Calculated properties

| Compound | Case | Theory | Remark | Reaction energy at infinite separation of the adsorbed species [eV] |
|---|---|---|---|---|
| cyclo[C(CHCH)CHCHCHCHCH]* + O* → cyclo[C(CHC)CHCHCHCHCH]* + OH* on Ru(10-11) | - | rev-vdW-DF2 | not checked against measurements | 0.17 |
| elementary step H2* → 2H* on Mo(110) in the presence of 4.5 N(CH3)2* per nm² | 1.12 nm² surface supercell | r2SCAN+rVV10//rev-vdW-DF2 | not checked against measurements; it may split as it lands | -1.62 |